{"compound": "Pd2CuAg", "space_group": "P4/mmm, tetragonal", "method": "DFT-r2SCAN", "density [g/cm³]": 10.90, "energy above competing phases [meV/atom]": 15, "cohesive energy [eV/atom]": 3.83, "states at Fermi level [per eV per atom]": 0.45}
{"compound": "Sr7Pt4Ag2Sb6Cl2", "space_group": "R-3m, rhombohedral", "method": "r2SCAN+rVV10", "bulk modulus [GPa]": 57}
{"compound": "AuIn26As26I", "space_group": "R3m, rhombohedral", "method": "HSEsol", "formation energy [eV per atom]": -0.3}
{"compound": "Mn3Cu", "space_group": "P4/nmm, tetragonal", "method": "DFT-r2SCAN", "formation energy [eV per atom]": 0.0}
{"compound": "6H-Ba3Fe2TeO9", "method": "DFT-PBEsol", "remark": "the magnetic order is undecided", "net magnetic moment [μB per atom]": 0.0}
{"compound": "RbSnSb", "space_group": "P6_3mc, hexagonal", "method": "DFT-HSE06", "theoretical least direct gap [eV]": 0.69, "theoretical band gap with spin-orbit coupling [eV]": 0.54}
{"compound": "LiRuRhSn", "space_group": "F-43m, cubic", "method": "r2SCAN+rVV10", "shear modulus [GPa]": 70, "Young's modulus [GPa]": 184}
{"compound": "(131)-oriented Nb5Co surface", "space_group": "Cmmm, orthorhombic", "system": "no spin", "method": "DFT-r2SCAN", "surface energy [J/m²]": 2.3}
{"compound": "La3Ga3Mo2O12", "space_group": "Ia-3d, cubic", "system": "neutral gallium-site vacancy (VGa)", "method": "DFT-r2SCAN", "change of the net moment by a vacancy [μB]": 1}
{"compound": "Y2MgRh2", "space_group": "P4/mbm, tetragonal", "method": "DFT-PBEsol", "theoretical band gap [eV]": 0.0}
{"compound": "TiNi7Hg3", "space_group": "P-3, trigonal", "method": "DFT-r2SCAN", "remark": "the magnetic order is undecided", "net magnetic moment [μB per atom]": 0.2}
{"compound": "Ba6Sc2Ti4O17", "space_group": "P6_3/mmc, hexagonal", "method": "DFT-HSE06", "theoretical band gap [eV]": 4.3}
{"compound": "(11-20)-oriented Cu10Sb3 surface", "space_group": "P6_3/m, hexagonal", "method": "DFT-r2SCAN", "adsorption energy of H2O by r2SCAN [eV]": -0.52, "adsorption energy of NH3 by r2SCAN [eV]": -0.84, "adsorption energy of H2O less that of NH3 by r2SCAN [eV]": 0.32}
{"compound": "Ga2S3", "space_group": "I-42d, tetragonal", "method": "G0W0 with the Wannier-Mott model (from r2SCAN)", "energy of the lowest direct exciton by G0W0 and the Bethe-Salpeter equation [eV]": 3.07}
{"compound": "Sr7Ag24BeF48", "space_group": "Cm, monoclinic", "method": "DFT-r2SCAN", "largest atomic moment [μB]": 0.48, "magnetisation [T]": 0.02, "lead of parallel spins over the best other order [meV per magnetic atom]": -1}
{"compound": "Al16P8I13Br11", "space_group": "P1, triclinic", "system": "tellurium at the iodine position (TeI)", "method": "the study of a defect (r2SCAN, against HSE06's band edges)", "defect's formation energy in mid-gap, under the growth that favours it [eV]": 0.73}